Computed values

[r2SCAN+SOC] monoclinic SrPt₄As₆ (C2/c), point defect Te_As (site 1 of 3), 1 out of 24 (remark: doubtful: it includes the strain energy of another functional's geometry): substitution energy = 0.9 eV
[r2SCAN] tetragonal CaPd₂Zn₂ (I4/mmm), (1 0 0) facet, thickness t = 4.1 Å: mean distance to the nearest neighbour = 2.606 Å, distance between the film's outermost nuclei = 2.697 Å, shortest distance between two atoms = 2.483 Å
[HISS+SOC] monoclinic CsClF₂ (C2/m): calculated smallest direct gap = 6.714 eV
[vdW-DF-cx] tetragonal Y₅PtS₄ (I4/mmm), (1 0 0) facet, thickness t = 7.8 Å (remark: doubtful: it includes the strain energy of another functional's geometry): surface energy = 1.5 J/m²
[HSE06] RbAuSeS2 (C2/c), (100) surface, 12.1 Å film: ionization potential = 5.5 eV
[r2SCAN+SOC] trigonal Ta₂WMoC₄ (P3m1), (112̄0) facet, thickness t = 4.4 Å (remark: doubtful: it includes the strain energy of another functional's geometry): surface energy = 3.3 J/m²
[r2SCAN] monoclinic MgBeCd₄Zn₂Te₈ (Cm): hole mass (harmonic mean over directions) = 0.321 m_e, energy of mixing from MgCd2ZnTe4 and BeCd2ZnTe4 in the P3m1 structure = -3.480 meV/atom
[r2SCAN] monoclinic Si₇C₂Ge₅ (C2), point defect Ga_Si (site 4 of 4), 1 out of 21: lattice constant a = 11.59 Å, lattice constant b = 5.235 Å, lattice constant c = 8.169 Å, mean distance from the doped site to its 2 nearest neighbours = 2.128 Å, change in volume per atom = 0.693 %
[r2SCAN] rhombohedral Ba₂Pd₆GaAl (R3̄): calculated band gap = 0.0 eV
[HSE06] galena (PbS), point defect Se_S, x_Se = 12.5%: lattice constant a = 5.995 Å, mean distance from the doped site to its 6 nearest neighbours = 3.034 Å
[HSE06] KTlAu2Te2 (P-3m1), (11-20) surface, 9.3 Å film (remark: doubtful: it includes the strain energy of another functional's geometry): surface energy = 0.2 J/m²
[r2SCAN] monoclinic Cd₂Zn₃S₂Se₃ (Cm): volume = 24 Å³ per atom
[AM05] LaLuO3 (P3m1): energy of formation = -3.5 eV per atom
[HSE12] monoclinic InGa₅Se₂S₄ (Cm), two-dimensional (2D) nanosheet, 1-layer-thick film (remark: doubtful): ionization potential = 6.9 eV
[SCAN+rVV10] tetragonal CuAl₂O₄ (I4₁/amd), point defect Cd_Cu, 1 out of 4 (remark: doubtful: it includes the strain energy of another functional's geometry): substitution energy = -1.3 eV
[r2SCAN] orthorhombic Ni₂MoGe₃ (Pmc2₁): lattice constant a = 3.521 Å, lattice constant b = 8.907 Å, lattice constant c = 5.369 Å, density = 8.506 g/cm³, mean distance to the nearest neighbour = 2.366 Å, shortest distance between two atoms = 2.329 Å